We ran HSE06 hybrid DFT on aluminum-site silicon in full-Heusler Co2FeAl (1 in 8) and found that its net spin moment of the cell is 41 μB and its largest spin moment on one atom is 3.189 μB.
We ran r2SCAN meta-GGA on a neutral H vacancy in NaMgIrH6 (F-43m) (36-atom cell) and found that its net spin moment of the cell is 1 μB and its largest spin moment on one atom is 0.341 μB.
We ran AK13 on titanium-site vanadium in Sr2TiO3F2 (#129) (25% V) and found that its net spin moment of the cell is 1 μB and its largest spin moment on one atom is 1.008 μB.
We ran r2SCAN meta-GGA on Al substituting for Ni in wolframite-type NiMoO4 (P2/c) (1 in 4) (remark: not the ground state) and found that its net spin moment of the cell is 5 μB and its largest spin moment on one atom is 1.580 μB.
When silicon-site iridium (site 1 of 2) in silica (#72) (1 in 12) is calculated with DFT-LDA, the net spin moment of the cell is 1 μB and the largest spin moment on one atom is 0.593 μB.
When a neutral iron antisite on the copper site in Sr3Cu2Fe2As4 (#164) (33-atom cell) is calculated with r2SCAN meta-GGA, the net spin moment of the cell is 24.44 μB and the largest spin moment on one atom is 3.266 μB.
We ran OFR2 on a neutral Se-on-Pb antisite (site 2 of 7) in Pb7Se4Te3 (Cm) (42-atom cell) and found that its net spin moment of the cell is 2 μB and its largest spin moment on one atom is 0.505 μB.
When a neutral missing mercury atom in CdHgZn2S4 (#82) (32-atom cell) is calculated with r2SCAN meta-GGA (remark: doubtful: the moment doesn't fit the electron count, so bands are partly filled on this k-mesh), the net spin moment of the cell is 1.546 μB and the largest spin moment on one atom is 0.224 μB.
When Ti substituting for Y in YCuW2O8 (P2/c) (1 in 4) is calculated with r2SCAN+D3(BJ)-ATM, the net spin moment of the cell is 1 μB and the largest spin moment on one atom is 0.690 μB.
We ran GGA-PBEsol on gadolinium-site lutetium (site 1 of 3) in monoclinic gadolinium oxide (#12) (1 in 12) and found that its net spin moment of the cell is 77 μB and its largest spin moment on one atom is 6.850 μB.
When neutral oxygen in an interstitial position in La3MnGaS7 (#173) (24-atom cell) is calculated with DFT-LDA (remark: not the ground state), the net spin moment of the cell is 10 μB and the largest spin moment on one atom is 4.529 μB.
We ran r2SCAN meta-GGA on tellurium-site phosphorus (next to 3 Cd and 1 Zn) in CdZn4Se2Te3 (#8) (1 in 9) (remark: doubtful: the moment doesn't fit the electron count, so bands are partly filled on this k-mesh) and found that its net spin moment of the cell is 0.553 μB and its largest spin moment on one atom is 0.110 μB.
We ran GGA-PBEsol on sulfur-site arsenic in CsLaS2 (#166) (1 in 14) and found that its net spin moment of the cell is 1 μB and its largest spin moment on one atom is 0.243 μB.
When Rh substituting for Be in BeTe (F-43m) (1 in 27) is calculated with GGA-PBEsol (remark: doubtful: the moment doesn't fit the electron count, so bands are partly filled on this k-mesh), the net spin moment of the cell is 1.25 μB and the largest spin moment on one atom is 0.525 μB.
We ran GGA-PBEsol on gold-site mercury in Ba2AuInO4 (#123) (1 in 4) and found that its net spin moment of the cell is 0.926 μB and its largest spin moment on one atom is 0.129 μB.
We ran AM05 on a neutral phosphorus interstitial in CsCaP (#129) (48-atom cell) and found that its net spin moment of the cell is 1 μB and its largest spin moment on one atom is 0.328 μB.
We ran rVV10 on Co2S25 (#1) (far pair) and found that its net spin moment of the cell is 2 μB and its largest spin moment on one atom is 1.475 μB.
We ran WC on molybdenum-site lead in tetragonal barium molybdate (1 in 4) and found that its net spin moment of the cell is 2 μB and its largest spin moment on one atom is 0.803 μB.
We ran r2SCAN+D4 on a neutral Cd vacancy (site 2 of 3) in MgCd6ZnSe8 (P-42m) (32-atom cell) (remark: doubtful: the moment doesn't fit the electron count, so bands are partly filled on this k-mesh) and found that its net spin moment of the cell is 1.422 μB and its largest spin moment on one atom is 0.203 μB.
When a neutral Si interstitial in SnSi5Ge6 (P2) (24-atom cell) is calculated with GGA-PBEsol (remark: doubtful), the net spin moment of the cell is 0.059 μB.
We ran optB88-vdW on Mn substituting for Sn in Sr2SnO4 (Cmce) (1 in 4) and found that its net spin moment of the cell is 3 μB and its largest spin moment on one atom is 2.591 μB.
When oxygen-site nitrogen in BiGaO3 (#148) (1 in 24) is calculated with vdW-DF2 (remark: doubtful: it relaxed to a cell whose proportions differ from the given one's by over 8%), the net spin moment of the cell is 1 μB and the largest spin moment on one atom is 0.546 μB.
We ran HSEsol on a neutral Ru-on-Al antisite (next to 2 Co, 4 Rh and 2 Ru) in Ru2Rh3CoAl6 (I4/mmm) (24-atom cell) (remark: doubtful) and found that its net spin moment of the cell is 4.344 μB.
We ran vdW-DF2 on tin-site antimony in Zn2SnSe4 (#121) (1 in 5) and found that its net spin moment of the cell is 0.924 μB and its largest spin moment on one atom is 0.110 μB.